Q: What does a collision-limit estimate on ωB97M(2)//PBE0-D3(BJ) give for the gas-phase reaction GaCl2(OMe) → GaCl2 + OMe (remark: not checked against measurements)?
A: The common logarithm of an upper bound on the high-pressure-limit rate constant in s⁻¹ at 200 °C is -21.4, the common logarithm of an upper bound on the high-pressure-limit rate constant in s⁻¹ at 300 °C is -14.5 and the common logarithm of an upper bound on the high-pressure-limit rate constant in s⁻¹ at 400 °C is -9.6.

Q: What does r²SCAN give for Zr at the coincidence interface of Cu(111) with β-Si3N4(0001) (most stable interstitial site, one solute atom per 0.50 nm², matched at 9:1 surface cells, rotated by 0°, Si3N4 strained by -0.3% and -0.3%) (remark: not checked against measurements; an idealized interface, with no sites tried inside the Si3N4)?
A: The energy of the segregated solute minus that of the solute on a substitutional site in bulk Cu is -1.08 eV.

Q: What does PBEsol (partly with r2SCAN force constants) + T-matrix and Boltzmann transport give for a H_i center in gallium arsenide (GaAs) (N_defect = 1e20 cm^-3, charge state -1, free-carrier scattering omitted) (remark: the same calculation in r2SCAN missed its lab check on dopants that give free carriers; the defect's scattering is probably a little low; from a small supercell, whose images affect the defect strongly)?
A: The average rate of phonon scattering by defects at 0.5 THz from bond-stiffness changes alone is 0.056 ns⁻¹, the average rate of phonon scattering by defects at 1 THz from bond-stiffness changes alone is 2.1 ns⁻¹, the average rate of phonon scattering by defects at 1.5 THz from bond-stiffness changes alone is 91 ns⁻¹, the average rate of phonon scattering by defects at 2 THz from bond-stiffness changes alone is 54 ns⁻¹, the average rate of phonon scattering by defects at 3 THz from bond-stiffness changes alone is 36 ns⁻¹ and the average rate of phonon scattering by defects at 4 THz from bond-stiffness changes alone is 81 ns⁻¹.

Task: estimate the r²SCAN result for Sn2Li7 (#65) (r2SCAN cell and atomic positions, with b > a > c).
Answer: ballistic conductance per unit area across the (001) plane 0.205 ×10¹⁵ S/m², ballistic conductance per unit area across the (100) plane 0.139 ×10¹⁵ S/m², ballistic conductance per unit area across the (010) plane 0.0712 ×10¹⁵ S/m², ballistic conductance per unit area across the (110) plane 0.122 ×10¹⁵ S/m², ballistic conductance per unit area across the (101) plane 0.201 ×10¹⁵ S/m² and ballistic conductance per unit area across the (011) plane 0.200 ×10¹⁵ S/m²

Task: estimate the RPBE//r2SCAN+rVV10 result for the reaction HfCp(OMe)3 → Hf(C5H5)(OMe)2* + OMe* (HfCp(OMe)3 = (cyclopentadienyl)trimethoxohafnium) on clean Cu(111) (0.88 nm² supercell) (remark: r2SCAN+rVV10 missed its lab check on barriers; crowded by its periodic images).
Answer: activation barrier from the adsorbed state 0.75 eV and ETS − E(separated reactants) 2.03 eV

Q: What does r²SCAN give for Σ3 (55-4)/(-1-18)[1-10] asymmetric tilt grain boundary in fcc Al (remark: not checked against measurements)?
A: The separation energy is 1.59 J m-2.

Q: What does r2SCAN+rVV10 give for the reaction [C6H14Si]H* + RuO4 → [C6H14Si]ORuO2(OH)* at a full inhibitor layer of butyl(dimethylamino)dimethylsilane (bound by SiMe2(nBu)(NMe2) + H* → SiC6H15* + C2H7N; 0.7 per nm²) on methylated a-SiO2 representing SiOCH, with surface densities of 2.8 nm⁻² for Si-CH3 and 1.4 nm⁻² for OH (1.45 nm² supercell) (remark: one patch of a glass that a learned potential made; the slab may have a lower form)?
A: The H–O distance of the forming or breaking bond in the activated complex is 1.15 Å, the C–O distance of the forming or breaking bond in the activated complex is 2.62 Å and the C–H distance of the forming or breaking bond in the activated complex is 1.43 Å.

Task: estimate the PBEsol on HSE06 geometries result for a Mn_Ga center in IGZO (InGaZnO4) (#10) (Ga and Zn ordered in rows, charge +1, spin 3/2, about Cs symmetry, nucleus: Mn with 5 O at 1.78 to 2.02 Å, part of the defect and with the most spin) (remark: transition-metal guests' couplings missed their lab check; the orbital term is left out, and may be large).
Answer: isotropic hyperfine constant a of ⁵⁵Mn -109 MHz and A_aniso(⁵⁵Mn) (A∥ = A_iso + 2A_aniso) -10.5 MHz

Task: estimate the r2SCAN-D4//PBE0-D3(BJ) result for the gas-phase reaction SiCl3I → SiCl3 + I.
Answer: reaction enthalpy ΔrH at T = 298 K 283.6 kJ/mol

Q: What does DD-PBE0 on r2SCAN+rVV10 geometries give for Hf-doped Sr2TiO4 (Ruddlesden-Popper phase, 2 Ti replaced per 4 formula units) (most stable configuration found, cell and ions fully relaxed, P21/c symmetry) (remark: not checked against measurements)?
A: The theoretical band-gap energy is 4.69 eV.

Q: What does CCSD(T)//ωB97X-D3(BJ) give for the electron-attachment-induced fragmentation of vapor-phase HfH2F into HfHF⁻ and neutral H (remark: not checked against measurements; a structure keeps a stray imaginary mode)?
A: The thermodynamic energy threshold E_thr at 0 K is 2.39 eV.

Task: estimate the PBE0-D3(BJ) result for the gas-phase reaction GeCl3(NSi2H6) → GeCl3 + NSi2H6 (NSi2H6: disilylamido) (remark: not checked against measurements).
Answer: reaction enthalpy for bond cleavage at 298 K 358.9 kJ/mol and reaction entropy change at 298 K, 1 bar 201 J/(mol K)

Q: What does transition-state theory on HSE06-D3(BJ)//r2SCAN+rVV10 give for the reaction PH3(g) + H* → PH2* + H2(g) (exchange with a surface group; the two bonds swap partners) at a surface Si atom on H-covered Si0.75Ge0.25(001)-2×1, coherently strained to Si (−1.0% in-plane strain) (2.36 nm² surface cell) (remark: not checked against measurements; one random arrangement of the alloy)?
A: The log10(rate/s⁻¹) per free site from the gas at 1 Torr, 400 °C is -10.7, the log10(rate/s⁻¹) per free site from the gas at 1 Torr, 600 °C is -7.5, the log10(rate/s⁻¹) per free site from the gas at 1 Torr, 800 °C is -5.5, the log10(rate/s⁻¹) per free site from the gas at 1 Torr, 1000 °C is -4.0, the lg(k/s⁻¹), adsorbed state → TS, at 400 °C is -3.3 and the lg(k/s⁻¹), adsorbed state → TS, at 600 °C is 0.2.

Task: estimate the r²SCAN result for (111) cleavage through a layer of substitutional Bi on Si sites in silicon (Si) (#227) (Bi coverage 1.95 atoms nm⁻² or 1 per 4 primitive 1×1 cells, no net cell charge, cleavage through a 2.36 Å interlayer gap, Bi on the relaxed free surface after separation).
Answer: Bader charge on Bi 0.06 e, shortest Bi-Si interatomic distance 2.663 Å, height of bismuth relative to the outermost substrate atom 0.31 Å and μ(Bi) 0.01 Bohr magnetons

Task: estimate the LDA result for the tetragonal (P42/nmc) phase of HfO2 doped with Sc on 6.25% of cation sites, with 1.56% of the O sites vacant for charge compensation (polar-phase (111) in-plane lattice, ε∥ = 0%, this phase in its lowest-energy epitaxial orientation, single quasirandom Hf30Sc2O63 supercell) (remark: the same calculation in r2SCAN+rVV10 missed its lab check; the tetragonal cell is distorted, and is tetragonal only on average).
Answer: one third of the trace of the static dielectric tensor at fixed strain 27.5, static permittivity normal to the film at fixed strain, with its fourfold axis at about 55° to the film's normal 25.7, minimum principal value of the static relative permittivity tensor at fixed strain 21.4, intermediate principal static dielectric constant (strain-clamped) 26.5 and ε_max^S (static, largest principal value) 34.7

Task: estimate the TASK on r2SCAN+rVV10 geometries result for a shorted metal-ferroelectric-metal structure of Pca2_1 Hf0.5Zr0.5O2(001) with W(110) as top and bottom electrodes (bcc tungsten constrained to the film's in-plane cell, ordered alloy 8 cationic layers thick, one domain, sharp interfaces, 1/6 surplus oxygen per outer-layer cation on the top-electrode side, polarization defined against cubic fluorite and pointing away from that side) (remark: the same calculation in HSE06 missed its lab check).
Answer: electron barrier height for polarization directed away from the interface 1.96 eV, electron barrier Φe at the interface with positive bound polarization charge 2.26 eV, depth of the valence-band maximum below the electrode Fermi level (P away from the interface) 3.39 eV and hole injection barrier at the electrode to which the polarization points 3.08 eV

Task: estimate the PBE0-D3(BJ) on r2SCAN+rVV10 geometries result for one N2 molecule in non-crystalline ZrO2 (at one supercell's bottleneck, ringed by 5 Zr and 5 O atoms and centred 1.2 Å from the nearest atom of the empty host, with a closest N–O contact of 2.21 Å) (remark: not checked against measurements; a learned potential made the glass; bonds of the glass change; for the intact gas, which may also react with the glass).
Answer: ETS − E_gas for permeation (TS: highest point of the easiest path through the glass, gas: free-gas reference state) 5.17 eV and percolation barrier for diffusion through the glass, measured from the deepest site 4.22 eV

Task: estimate the PBEsol ΔSCF on r2SCAN+rVV10 geometries result for a C atom (bonded to 2 H and O) of gaseous formaldehyde (HCHO) (isolated molecule).
Answer: C 1s BE (vs. E_vac, one-point calibration to experiment) 294.59 eV and shift in C 1s core ionisation energy relative to carbon attached to 4 H in CH4 gas 3.75 eV

Q: What does RPBE on r2SCAN geometries give for Au solute in scandium trialuminide (Al3Sc) (#221) (element-rich limits at μi = μi(pure element) or where a vacancy formation energy reaches zero, other compounds neglected) (remark: the same calculation in r2SCAN missed its lab check)?
A: The equilibrium Ea for Al-vacancy-assisted diffusion from the ground-state site, Al-rich is 2.35 eV and the Sc-rich equilibrium activation enthalpy of diffusion via V_Al, with its most stable site as the zero of energy is 1.77 eV.

Task: estimate the r2SCAN+rVV10//rev-vdW-DF2 result for the CHCHCCH adsorbate on Rh(211) (remark: the same calculation in rev-vdW-DF2 missed its lab check; the slab's lower magnetic state isn't used).
Answer: formation energy relative to CH4(g) and H2(g) 3.77 eV

Q: What does LAK on r2SCAN geometries give for a Ga atom (neighbours O at 1.84, 1.88, 1.93 and 1.95 Å; nearest metal In at 2.97 Å; 1.8 Å from the defect) at an O vacancy (charge +1; the missing O was bonded to 1 In, 2 Ga and 1 Zn; nearest metals Ga at 1.8 Å, Ga at 1.9 Å, In at 2.2 Å, Zn at 2.2 Å and In at 3.7 Å) in a-InGaZnO (In:Ga:Zn = 2:1:1) (remark: not checked against measurements; a learned potential made the glass; the isotropic part lacks core polarization; this form is never the stable one in HSE06)?
A: The isotropic hyperfine parameter for ⁶⁹Ga is 286 MHz, the smallest-magnitude principal value of the ⁶⁹Ga hyperfine tensor is 261 MHz, the principal value of A(⁶⁹Ga) with the second-largest magnitude is 263 MHz and the principal ⁶⁹Ga HFCC (largest in magnitude) is 333 MHz.

Task: estimate the GGA-PBEsol result for Rh on Ta's site at the 1/2⟨111⟩ screw dislocation in Ta (Im-3m) (Burgers vector 1/2⟨111⟩, line along ⟨111⟩, one defect per 8.5 Å of line) (remark: the same calculation in r2SCAN missed its lab check; only the best place tried, as it's hardly bound or is repelled).
Answer: Eb to the dislocation, positive if attractive -0.06 eV

Task: estimate the a collision-limit estimate on r2SCAN-D4//PBE0-D3(BJ) result for the gas-phase reaction YCl2(OMe) → YCl2 + OMe (remark: not checked against measurements).
Answer: common logarithm of an upper bound on the high-pressure-limit rate constant in s⁻¹ at 200 °C -34.4, common logarithm of an upper bound on the high-pressure-limit rate constant in s⁻¹ at 300 °C -25.3 and common logarithm of an upper bound on the high-pressure-limit rate constant in s⁻¹ at 400 °C -18.9

Task: estimate the harmonic transition-state theory on rev-vdW-DF2 result for the surface reaction SiH2F_ads → SiHF_ads + H_ads on single-crystal Mo(110) (remark: this method missed its lab check on barriers).
Answer: lg(k_fwd/s⁻¹) at 200 °C 11.3, lg(k_fwd/s⁻¹) at 300 °C 11.5, lg(k_fwd/s⁻¹) at 400 °C 11.7 and lg(k_rev/s⁻¹) at 300 °C, site-normalised, unit coverages 8.4